compound & space group & theory & remark & result \\
\hline
Li₃Ni₈Y & R3m, rhombohedral & DFT (r2SCAN) & the magnetic order is undecided & largest atomic moment 0.34 μB; magnetisation 0.00 T; size of the spin polarisation at Fermi level 0.00 %; lead of parallel spins over the best other order -2 meV per magnetic atom \\
stannite CuGaSe₄Zn₂ & - & derived from HSE06, and from the study of doping limits (r2SCAN, against HSE06's band edges) & - & span between the two doping limits 1.01 eV \\
Hf₅O₃₆Sr₂₄V & P1̄, triclinic & r2SCAN0 & the magnetic order is undecided & largest atomic moment 0.79 μB; magnetisation 0.01 T \\
HfGa & Pnma & DFT (PBEsol) & - & magnetic moment 0.00 μB/atom \\